rVV10 run on WReS₃Se (Cm, no. 8), nanosheet, 1-layer finished: DOS within ~0.2 eV of E_F = 0.525 states/eV per atom
HSE06 run on (001)-oriented ordered Si₀.₅Sn₀.₅ surface (I2₁3, no. 199), H-passivated thin film, t = 14.3 Å finished: DOS within ~0.2 eV of E_F = 0.131 states/eV per atom
r2SCAN+SOC run on (110)-oriented AuSn₅P₄ surface (I4/mmm, no. 139), 11.1 Å thick finished: DOS within ~0.2 eV of E_F = 0.387 states/eV per atom
r2SCAN+SOC run on (010)-oriented HfTiBi surface (Pnma, no. 62), 7.6 Å thick finished: DOS within ~0.2 eV of E_F = 1.145 states/eV per atom
r²SCAN run on CaInF₆, thin (001)-oriented layer, thickness ≈ 13 Å, Cl substituted for the outermost F finished: DOS within ~0.2 eV of E_F = 1.984 states/eV per atom
PBEsol run on (110)-oriented Y₅Bi₄Se surface (I4/m, no. 87), 20.6 Å thick finished: DOS within ~0.2 eV of E_F = 0.291 states/eV per atom
WC run on Sc₆Zr₂Ag (P6̄2m, no. 189) finished: DOS within ~0.2 eV of E_F = 1.226 states/eV per atom
LDA run on (101̄0)-oriented TiV₂ surface (P6₃/mmc, no. 194), 13.0 Å thick finished: DOS within ~0.2 eV of E_F = 1.682 states/eV per atom
r²SCAN run on MgSc3In (Cmcm), (001) surface, 7.0 Å film finished: DOS within ~0.2 eV of E_F = 1.216 states/eV per atom
PBEsol run on (001)-oriented PtPd₈ surface (I4/mmm, no. 139), 5.8 Å thick (remark: doubtful) finished: DOS within ~0.2 eV of E_F = 2.279 states/eV per atom
PBEsol run on (110)-oriented La₃ScZn₄ surface (P4/mmm, no. 123), 4.9 Å thick finished: DOS within ~0.2 eV of E_F = 1.261 states/eV per atom
LDA run on MgScNi (P6̄2m, no. 189) finished: DOS within ~0.2 eV of E_F = 0.936 states/eV per atom
HSE06 run on Pd2AuAg2In2 (C2/m), (100) surface, 9.1 Å film finished: DOS within ~0.2 eV of E_F = 0.333 states/eV per atom
BEEF-vdW run on CuIn3 (P21/m), (010) surface, 3.9 Å film (remark: doubtful) finished: DOS within ~0.2 eV of E_F = 0.898 states/eV per atom
r²SCAN run on BaY2S3 (P-3m1), (10-10) surface, 3.4 Å film finished: DOS within ~0.2 eV of E_F = 0.826 states/eV per atom
BLYP run on Ba2SrAg (Pnma), (010) surface, 11.1 Å film finished: DOS within ~0.2 eV of E_F = 0.957 states/eV per atom
LDA run on (110)-oriented IrRh₃ surface (Pmmm, no. 47), 4.4 Å thick (remark: doubtful) finished: DOS within ~0.2 eV of E_F = 1.650 states/eV per atom
SOGGA run on Zr8CN2 (C2/m), (001) surface, 4.9 Å film finished: DOS within ~0.2 eV of E_F = 1.171 states/eV per atom
r2SCAN+SOC run on Pt2Cu13 (P-1), (100) surface, 10.6 Å film finished: DOS within ~0.2 eV of E_F = 0.353 states/eV per atom
TASK run on (110)-oriented Hf₂CrIn surface (P4/mmm, no. 123), 11.5 Å thick finished: DOS within ~0.2 eV of E_F = 0.642 states/eV per atom, spin polarization ratio near the Fermi energy = -41.10 %, maximum site-projected spin moment = 3.457 Bohr magnetons
r²SCAN run on (110)-oriented Y₅PdAl₄ surface (P4/mmm, no. 123), 5.0 Å thick finished: DOS within ~0.2 eV of E_F = 0.760 states/eV per atom
LDA run on (110)-oriented WCr₄ surface (I4/m, no. 87), 13.7 Å thick finished: DOS within ~0.2 eV of E_F = 0.824 states/eV per atom
HISS run on (110)-oriented Ca₄YIn₅ surface (P4/mmm, no. 123), 10.7 Å thick (remark: doubtful) finished: DOS within ~0.2 eV of E_F = 0.509 states/eV per atom
PBEsol run on Mg2Sc3Ni2, (110) film, about 11 Å thick (on the ordered crystal's own axes), with In for the outermost Mg finished: DOS within ~0.2 eV of E_F = 1.012 states/eV per atom, spin polarization ratio near the Fermi energy = 2.31 %, maximum site-projected spin moment = 0.145 Bohr magnetons